## Ti5MnIr6 in Immm
r2SCAN meta-GGA results
electronic density of states at the Fermi level N(E_F): 0.54 per eV per atom

## La-Ir-Zn compound La2IrZn5 in Cmcm
r2SCAN meta-GGA results
plasma energy: 3.09 eV
square root of the mean-square Fermi velocity: 3.45 ×10⁵ m/s
product of resistivity and mean free path: 19.7 ×10⁻¹⁶ Ω m²
minimum plasma energy ħω_p: 2.38 eV
highest plasma frequency ω_p in any direction: 3.58 eV
product of resistivity and electron mean free path along the most favourable axis: 15.8 ×10⁻¹⁶ Ω m²

## palladium selenide (Pd2Se3) in Pmmn
r2SCAN meta-GGA results
bandgap (r2SCAN, SOC not included): 0.15 eV

## calcium iron boride (CaFeB4) in Pbam
r2SCAN meta-GGA results
G: 184 GPa
tensile modulus: 414 GPa
Poisson ratio (ν): 0.12
volumetric mass density: 4.09 g/cm^3
bulk modulus of elasticity: 181 GPa
universal elastic anisotropy (A_U): 0.08